Hf2PSe [R3m, No. 160], (11-20) face, t_film = 5.4 Å by DFT-PBEsol -> surface energy 1.4 J/m^2